{"compound": "Sc3SbTe3", "space_group": "P2_1/m", "method": "r²SCAN", "formation energy [eV per atom]": -1.3}
{"compound": "ReSiB", "space_group": "Pnma", "method": "a learned potential, which relaxed it where DFT didn't", "volume, as a learned potential alone relaxes it [Å³ per atom]": 12.09, "formation energy, as a learned potential alone relaxes it [eV per atom]": 0.095, "energy above rivals, as a learned potential alone relaxes it [meV per atom]": 473}
{"compound": "K2PtP2", "space_group": "Cmcm", "method": "GGA-PBE", "density [g/cm³]": 4.36, "energy above competing phases [meV/atom]": 210, "cohesive energy [eV/atom]": 3.19, "states at Fermi level [per eV per atom]": 0.68}
{"compound": "CsTlSn2Te6", "space_group": "P1", "method": "r²SCAN", "volume [Å³ per atom]": 45}